Computed values

- tetragonal CuInSiTe4 in I-4, no. 82, Se substitutional on Te, 1 in every 20 substituted: PET-OMAD-S (machine-learned potential) substitution energy -0.45 eV
- orthorhombic ZnSiN2 in Pna21, In substituting for Si, 1 in 8: r²SCAN substitution energy 6.01 eV
- orthorhombic Mg3V2O8 in Cmce, no. 64, Cu substitutional on vanadium, 1 in every 4 substituted: r²SCAN substitution energy 11.02 eV
- hexagonal WMo3S4Te4 in P-6m2, no. 187, Se substitutional on S (next to 3 Mo), 1 in every 16 substituted: r²SCAN (remark: doubtful: it includes the strain energy of another functional's geometry) substitution energy 0.21 eV
- BaPtGe3 in I4mm, Ga substituting for Ge (5-fold site), 1 in 15: HSE substitution energy -0.07 eV
- K2MoO2S2 in C2/c, Te substituting for S, 1 in 8: r2SCAN+rVV10 substitution energy 1.31 eV
- monoclinic Zr2NiSi2 in C2/m, no. 12, In substitutional on Si (4-fold site), 1 in every 12 substituted: r2SCAN+rVV10 substitution energy 1.90 eV
- ZrCuSiAs-type LaZnAsO, Cu substitutional on Zn, 1 in every 8 substituted: r²SCAN substitution energy 0.60 eV